First-principles data

Within HSE06 on r2SCAN geometries, an O atom (bonded to 3 In and 1 Zn at 1.89 to 2.29 Å) in amorphous InGaZnO4 generated with a cooling rate of 3 K/ps (defect-free, quenched sample 7) (remark: such values missed their lab check; a learned potential made the glass) is found to have a ¹⁷O C_Q of 1.27 MHz.